DFT results

crystal  space group  system  method  remark  segregation energy (on the site nearest the fault plane, negative if bound) [eV]  segregation energy (on the lowest site near the fault, negative if bound) [eV]
Ti  P63/mmc  In on Ti's site at the top of the slip by 1/3[-12-10] on (10-10)  RPBE on r2SCAN geometries  not checked against measurements  -0.123  -0.203